First-principles data

r2SCAN+rVV10 gives a K₃Ge(OH)S₃·H₂O(111̄) slab (space group P1̄) (remark: perhaps lowered by a distortion) a surface formation energy of 0.33 J/m^2. r2SCAN meta-GGA predicts that K₂MgO₄Sn (space group I4̄) has a bulk modulus B of 51 GPa.